1. gas-phase reaction Y(tBu)3 → Y(tBu)2 + tBu: a collision-limit estimate on ωB97M(2)//PBE0-D3(BJ) (remark: not checked against measurements) upper limit of log10 k∞ (k∞ in s⁻¹) at 200 °C -6.0, upper limit of log10 k∞ (k∞ in s⁻¹) at 300 °C -1.4, upper limit of log10 k∞ (k∞ in s⁻¹) at 400 °C 1.9
2. adsorbate-free Ru (0001) facet, C atom (bonded to 3 H and Al, and to Ru of the surface; C-Al 2.01 Å, C-surface Ru 2.54 Å; one of 2 alike) of intact adsorbed AlMe3, 0.99 nm⁻² coverage: RPBE ΔSCF on r2SCAN+rVV10 geometries (remark: not checked against measurements; at best metastable, as a reacted form is lower) C 1s core-electron binding energy shift (ΔCEBE) relative to C attached to 3 H and Al in an isolated Al(CH3)3 molecule, once the adsorbate-free surface's work function is added -1.09 eV
3. amorphous TiO₂ with 4.1×10¹⁴ OH/cm², reaction O-H* + Ti(NMe2)4 → O-Ti(NMe2)3* + HNMe2 (Ti(NMe2)4 = tetrakis(dimethylamido)titanium) at a full inhibitor layer of acetic acid (bound by AcOH + OH* → C2H3O2* + H2O; 4.1 per nm²), less one molecule per cell,, 1.46 nm² supercell: r2SCAN+rVV10 (remark: not checked against measurements; one patch of a glass that a learned potential made) E(adsorbed products) − E(separated reactants) -2.23 eV, net reaction energy with reactants and products at infinite separation -1.66 eV
4. diamond cubic Si (#227), Fᵢ center, charge +1, atom: Si with 1 F at 1.75 Å and 3 Si at 2.33 Å, 1.7 Å from the defect: r2SCAN ΔSCF (remark: such values missed their lab check; one k-point can split like atoms by about 0.3 eV; the frozen core may make Si's shifts 10 to 20% too large) Si 2p binding energy shift with respect to the pristine bulk 1.60 eV, Si 2p BE shift due to initial-state effects, relative to the perfect lattice 1.45 eV, screening contribution to the Si 2p binding-energy shift with respect to the pristine crystal 0.15 eV
5. N at the Σ5 (001) twist grain boundary in fcc Ir, most stable site, one solute atom per 0.74 nm²: r2SCAN shortest N-Ir distance from the solute 1.89 Å, Bader charge of the N solute -0.91 e, V_Voronoi of the N solute 10.7 Å³
6. ordered Hf₀.₅Zr₀.₅O₂ (#65), Bᵢ center, at the chemical-potential limit giving the lowest formation energy, Δμ(B) = -0.18 eV (elemental reference): r2SCAN with HSE06 band edges (remark: a lower state may be missing; the host itself is unstable; the chemical potentials are unsure; not checked against measurements) ΔEf(q = -4) with the Fermi energy at the VBM 22.38 eV, E_form (EF at midgap) -1.28 eV
7. dissociation of adsorbed CO₂ into adsorbed CO and O on O-precovered Mo(110) (10.7 O atoms per nm²), surface cell area 1.12 nm²: optB88-vdW//rev-vdW-DF2 (remark: the same calculation in rev-vdW-DF2 missed its lab check on clean surfaces' barriers; the layer has a lower arrangement that the search missed; any barrier to entering the layer is left out) transition-state energy referenced to the vapor-phase reactant -0.19 eV
8. dissociative ionization of gaseous CoH(CO) by electron impact to give CoH + CO⁺ + 2 e⁻: ωB97M-V//ωB97X-D3(BJ) (remark: not checked against measurements; the double hybrid and the other functionals disagree) 0 K thermochemical threshold energy 15.45 eV